V-Pt compound V2Pt3 (I4/mmm, tetragonal); DFT-PBEsol; volume 14 Å³ per atom
SiGe (P3m1, trigonal); hybrid DFT (HSE06); volume 21 Å³ per atom
HfTi3C2N2 (Pmmm, orthorhombic); r²SCAN+SOC; volume 10 Å³ per atom
GaScInN3 (gallium scandium indium nitride) (Imm2, orthorhombic); hybrid DFT (HSE06); volume 11 Å³ per atom